Simulation summary

wurtzite AlN with Sc on 41.7% of the cation sites, with the dopants confined to every second basal plane, stress-free, Al28Sc20N48 cell, uniform polarization reversal through the layered hexagonal structure by HSE06 on r2SCAN+rVV10 geometries => calculated band gap (at the transition state) 3.38 eV
Al0.67Sc0.33N in the flat-layer P6_3/mmc-type hexagonal structure (planarity imposed), 16.7% of cation sites occupied by La, fully relaxed, single Al24Sc16La8N48 SQS by r²SCAN (remark: the same calculation in HSE06 missed its lab check) => calculated band gap (counting any defect levels) 1.51 eV
GaN in the NaCl (B1) structure with 18.8% germanium on the metal sites and compensating metal vacancies on 6.25% of them, fully relaxed, single Ga36Ge9N48 SQS by r2SCAN+rVV10 (remark: the same calculation in HSE06 missed its lab check) => calculated band gap (counting any defect levels) 1.38 eV
zinc blende Al0.75Sc0.25N co-doped with 2.08% Ca and 2.08% Hf on the cation sites, fully relaxed, single Al34Sc12HfCaN48 SQS by HSE06 on r2SCAN+rVV10 geometries (remark: this method missed its lab check) => calculated band gap (counting any defect levels) 3.47 eV